Task: estimate the r²SCAN+U result for monoclinic Mo2 Na1 O4 [P2/m].
Answer: formation energy -1.92 eV/atom